First-principles data

K4Ga3BC4 in Imm2, No. 44
functional: DFT-r2SCAN
average distance between Ga and its 3 nearest neighbours: 1.977 Å